First-principles data

| compound | space group | experiment | method | shear modulus μ [GPa] | tensile modulus [GPa] |
|---|---|---|---|---|---|
| SrPd2Sn4 | Cmcm | - | r²SCAN+rVV10 | 37 | 96 |
| NaLiGa2Si4O12 | #5 | - | r2SCAN | 72 | 182 |
| Li2O (lithia) | #62 | Li2O (Fm-3m): Young's modulus 140 GPa (ceramic) | r2SCAN | 51 | 126 |
| Rb4Hf3S14 | #15 | - | r²SCAN+rVV10 | 11 | 29 |